{"compound": "Na6PbWO8", "space_group": "P2", "method": "AM05", "calculated Eg [eV]": 1.8}
{"compound": "Ca2 Cl1 Sb1", "space_group": "P3m1, #156", "method": "GW (G₀W₀@PBEsol)", "calculated Eg [eV]": 2.0}
{"compound": "Ca1 Cd1 Sn2", "space_group": "P4/mmm, #123", "system": "+2.4% biaxial strain in (001), no Poisson relaxation", "method": "PBE", "calculated Eg [eV]": 0.0}
{"compound": "Lu1 O3 Sc1", "space_group": "P3m1, #156", "system": "(0001) plane strained biaxially by +1.6%", "method": "LDA", "calculated Eg [eV]": 3.5}